Simulation summary

At the ωB97X-D3(BJ) level, the transition state of the gas-phase abstraction Si(CH3)3(N(CH3)2) + Cl → Si(CH2)(CH3)2(N(CH3)2) + HCl (doublet path) shows a r(C–H) for the bond being broken of 1.40 Å, a Mayer bond order of the breaking C–H bond of 0.41, a d(Cl–H) of the forming bond of 1.47 Å and a BO_Mayer(Cl–H) of the forming bond of 0.61.